crystal; symmetry; case; method; remark; defect formation energy [eV]
MnGa4Al; I4/mcm; O_i⁰ defect, pure-element reservoirs, 24-atom supercell; HSE06 hybrid DFT; doubtful: it includes the strain energy of another functional's geometry; -1.09
KAuSe2; P4/mbm; V_Se⁰ defect, pure-element reservoirs, 32-atom supercell; r2SCAN meta-GGA; -; 1.68
Sr5InGa5; P-6m2; Sr_i⁰ defect, pure-element reservoirs, 33-atom supercell; HSE06 hybrid DFT; doubtful: it includes the strain energy of another functional's geometry; 2.89
MgZnCo4S8; F-43m; V_S⁰ defect (next to 3 Co and 1 Mg), pure-element reservoirs, 28-atom supercell; r2SCAN meta-GGA; -; 2.67
InAl2BAs4; R3m; B_As⁰ defect (next to 3 Al and 1 In), pure-element reservoirs, 32-atom supercell; MS-B86bl; doubtful: it includes the strain energy of another functional's geometry; 2.32
CsCuF3; I4/mcm; V_Cu⁰ defect, pure-element reservoirs, 30-atom supercell; r2SCAN meta-GGA; doubtful; 2.03
CdSn6ZnO8; Pm; V_O⁰ defect (site 6 of 8), pure-element reservoirs, 32-atom supercell; HSE06+D3(BJ); doubtful: it includes the strain energy of another functional's geometry; 2.91
SrNi2Si2N; I4/mmm; Si_Ni⁰ defect, pure-element reservoirs, 30-atom supercell; DFT (PBEsol); -; 1.14
Ti5Pd; P4/mmm; Ti_i⁰ defect, Ti-rich limit, 24-atom supercell; SOGGA; doubtful: it includes the strain energy of another functional's geometry; 2.50
HfWTi2O8; C222; neutral Ti vacancy, 36-atom cell, from the pure elements; DFT-LDA; doubtful: it includes the strain energy of another functional's geometry; 3.34
ordered CaMg1.5Zn0.5; P63/mmc; Mg_Zn⁰ defect, pure-element reservoirs, 36-atom supercell; PET-MAD-S 1.6 (machine-learned potential); -; 0.24
Ti2CF2 MXene; -; V_C⁰ defect, pure-element reservoirs, 35-atom supercell; r2SCAN meta-GGA; doubtful: it includes the strain energy of another functional's geometry; 3.39